Computed values

Crystal & Space group & Theory & DOS within ~0.4 eV of E$_{F}$ [states/eV per atom] \\
\hline
Y$_{3}$Ni$_{4}$Ge$_{4}$ & Immm, #71 & r2SCAN+rVV10 & 0.554 \\